majindeite (Mg2Mo3O8), cadmium substitutional on molybdenum (Cd(Mo)), 1 in every 6 substituted by r²SCAN (remark: doubtful: this method may have relaxed the cell to another structure than the given one) → computed widest gap in the density of states around EF 0.793 eV, computed energy gap between occupied and unoccupied states 0.793 eV
Mg3Cd5Si4 (P-43m) by GGA-PBEsol → ΔHf 0.04 eV atom⁻¹
(11-20) CaSb surface (R3m), 4.8 Å thick by HISS (remark: doubtful: it includes the strain energy of another functional's geometry) → specific surface energy 0.66 J m-2
K8Au4P2BiSb (Imm2) by r2SCAN0 → computed electronic band gap 2.31 eV
Ba4CoTaO8 (Cmmm), potassium substitutional on barium (K(Ba)) (site 2 of 2), 1 in every 12 substituted by PBE0 (remark: doubtful: the run may have ended in a false, metastable or unconverged electronic or spin state) → M_tot per cell 7 μB, max. atomic spin moment ms 2.261 μB
half-Heusler MgNiSb (F-43m), In substituting for Mg, 1 in 8 by optPBE-vdW → electronic density of states near the Fermi level (within about 0.4 eV) 0.468 states/eV per atom
Cu4In3GaO8 (P2/m), chlorine substitutional on oxygen (Cl(O)) (site 3 of 4), 1 in every 16 substituted by HSE → computed widest gap in the density of states around EF 1.167 eV, computed energy gap between occupied and unoccupied states 0.000 eV
Na2HOBr (P21/m), neutral bromine vacancy (V(Br)), 30-atom supercell by HSE (remark: doubtful: the run may have ended in a false, metastable or unconverged electronic or spin state) → computed widest gap in the density of states around EF 3.433 eV, computed energy gap between occupied and unoccupied states 0.000 eV, M_tot per cell 0.500 μB, max. atomic spin moment ms 0.008 μB
MnCo4Pd (P2/m), gold substitutional on palladium (Au(Pd)), 1 in every 6 substituted by SevenNet-0 (machine-learned potential) → energy of substitution 0.60 eV
Ti4BN2 (Cmcm), carbon substitutional on boron (C(B)), 1 in every 6 substituted by HSE → electronic density of states near the Fermi level (within about 0.4 eV) 0.291 states/eV per atom
Ti4Mo3Al9 (P4/mmm), Mg substituting for Ti (site 2 of 3), 1 in 8 by MACE-MPA-0 (machine-learned potential) → energy of substitution 0.71 eV
SrCu2O3 (Cmmm), lutetium substitutional on strontium (Lu(Sr)), 1 in every 6 substituted by GGA-PBEsol → electronic density of states near the Fermi level (within about 0.4 eV) 0.316 states/eV per atom
Ca6LaTe8 (I4/mmm), neutral tellurium vacancy (V(Te)) (5-fold site), 30-atom host supercell, chemical potentials taken from the elemental phases by HSE (remark: doubtful: it includes the strain energy of another functional's geometry) → formation energy 0.44 eV
(1 1 0) MgSc2Fe surface (P4/mmm), 11.0 Å thick by MS1 (remark: doubtful: it includes the strain energy of another functional's geometry) → specific surface energy 1.63 J m-2
V6IrNi (Pm-3), Fe substituting for Ir, 1 in 4 by OFR2 → electronic density of states near the Fermi level (within about 0.4 eV) 0.995 states/eV per atom
(10-10) MgSc4PtCu2 surface (R-3m), 5.4 Å thick by HISS (remark: doubtful: it includes the strain energy of another functional's geometry) → specific surface energy 1.43 J m-2
ZrCuGa (Pnma), Fe substituting for Cu, 1 in 8 by r2SCAN+rVV10 → electronic density of states near the Fermi level (within about 0.4 eV) 0.602 states/eV per atom
NaCaLaF6 (P3), hafnium substitutional on lanthanum (Hf(La)), 1 in every 6 substituted by HSE (remark: doubtful: the cell isn't fully relaxed) → energy of substitution 4.99 eV
La5Zn2Sn (I4/mcm), neutral tin on the zinc site (Sn(Zn)), 32-atom supercell by r2SCAN+SOC → electronic density of states near the Fermi level (within about 0.4 eV) 1.064 states/eV per atom
TaNi3 (Pm-3n), titanium substitutional on tantalum (Ti(Ta)), 1 in every 8 substituted by r²SCAN → lattice constant a 4.602 Å, mean dopant–neighbour distance over the 12 closest atoms 2.560 Å, relative change in volume per atom -0.470 %
FeIr3Ga2 (P4/mmm) by PET-OMat-S (machine-learned potential) → volume per atom 14.1 Å³ per atom
(0 0 1) alpha-CsReO4 surface, 7.3 Å thick by PET-OMat-S (machine-learned potential) → specific surface energy 0.10 J m-2
Sc6Al2O (Fm-3m), selenium substitutional on oxygen (Se(O)), 1 in every 4 substituted by HSE (remark: doubtful: it includes the strain energy of another functional's geometry) → energy of substitution 4.49 eV
(0 1 0) La2Fe2Al2C surface (C2/m), 4.2 Å thick by r2SCAN+rVV10 → electronic density of states near the Fermi level (within about 0.2 eV) 0.737 states/eV per atom
(0 1 0) ordered PbS0.75Se0.25 surface (P21/m), 4.2 Å thick by DFT-LDA → electron affinity χ 3.54 eV
ZrMo2Se4Te2, atomically thin sheet by HSE (remark: doubtful) → electron work function 4.87 eV
CoRuCu16 (C2/m) by HSE (remark: doubtful) → volume per atom 12.2 Å³ per atom
Heusler YAu2In by v2-sregTM → electronic density of states near the Fermi level (within about 0.2 eV) 0.416 states/eV per atom, mean carrier speed at the Fermi energy 8.395 10⁵ m/s
Cu4InGaAl2S8 (Amm2) by HSE → computed electronic band gap 2.00 eV
LaYSc8Ni10 (I4/mmm) by GGA-PBEsol → ΔHf -0.44 eV atom⁻¹
Ti5Ru4Pd (P4/mmm), (101) surface, 9.0 Å film by rev-vdW-DF2 → electronic density of states near the Fermi level (within about 0.2 eV) 0.875 states/eV per atom
MgNi2Sb (Fm-3m), Pd substituting for Ni, 1 in 16 by SevenNet-l3i5 (machine-learned potential) → energy of substitution -0.44 eV